DFT results

Compound; Space group; Functional; Result
C13H14BrNO2S2; P-1, triclinic; r2SCAN+rVV10; "mean Bader effective charge Q_B of C 0.19 e; mean Bader effective charge Q_B of H 0.07 e; mean Bader effective charge Q_B of O -1.15 e; mean Bader effective charge Q_B of N -1.30 e; mean Bader effective charge Q_B of S 0.13 e; mean Bader effective charge Q_B of Br -0.05 e"
Mn7AgO12; Im-3, cubic; r2SCAN+U; "mean Bader effective charge Q_B of Ag 0.73 e; mean Bader effective charge Q_B of Mn 1.89 e; mean Bader effective charge Q_B of O -1.16 e"
MgB4O5(OH)4·7H2O; P-1; r2SCAN+rVV10; "mean Bader effective charge Q_B of Mg 1.78 e; mean Bader effective charge Q_B of H 0.64 e; mean Bader effective charge Q_B of B 2.43 e; mean Bader effective charge Q_B of O -1.44 e"
Zn13Rb; Fm-3c, cubic; r2SCAN meta-GGA; "mean Bader effective charge Q_B of Rb 0.69 e; mean Bader effective charge Q_B of Zn -0.05 e"